First-principles data

[DFT-r2SCAN] amorphous InGaZnO4 of low density (5.24 g/cm³), O atom (bonded to 2 Ga and 1 Zn; 3.13 Å from the defect) at an O vacancy (charge 0; the missing O was bonded to 2 Ga and 1 Zn; nearest metals Ga at 1.6 Å, Ga at 1.7 Å, Zn at 2.6 Å, Ga at 3.3 Å and Zn at 3.5 Å) (remark: not checked against measurements; a learned potential made the glass; with the core hole its sign may differ): initial-state chemical shift of the O 1s binding energy from its mean in the defect-free film = 1.07 eV, initial-state O 1s core-level binding energy shift relative to the same atom in the defect-free structure = 0.36 eV